Compound; Space group; Functional; Result
KTP-type KCr(PO₄)F; -; r2SCAN+U; calculated minimum vertical gap between the valence and conduction bands 2.88 eV
ZnNi2O4; I41/amd; HSE; calculated minimum vertical gap between the valence and conduction bands 1.98 eV
Be(BH₄)₂; C2/c; r2SCAN+rVV10; calculated minimum vertical gap between the valence and conduction bands 7.11 eV
C₁₅H₁₅F₃O; P2₁; HSE; "calculated minimum vertical gap between the valence and conduction bands 4.64 eV; calculated Eg (with SOC) 4.64 eV"
K2HfBr5Cl; I4mm; HSE; "calculated minimum vertical gap between the valence and conduction bands 4.21 eV; calculated Eg (with SOC) 4.05 eV; calculated lowest direct energy gap with spin–orbit effects 4.05 eV"
K₅AgO₂Se; P4/mmm; HSE; "calculated minimum vertical gap between the valence and conduction bands 2.91 eV; calculated Eg (with SOC) 2.79 eV"
LaAuO; P4/nmm; HSE; "calculated minimum vertical gap between the valence and conduction bands 0.89 eV; calculated Eg (with SOC) 0.35 eV; calculated lowest direct energy gap with spin–orbit effects 0.84 eV"
In₂HfF₆; P3̄m1; HSE; "calculated minimum vertical gap between the valence and conduction bands 4.50 eV; calculated Eg (with SOC) 3.88 eV; calculated lowest direct energy gap with spin–orbit effects 4.49 eV"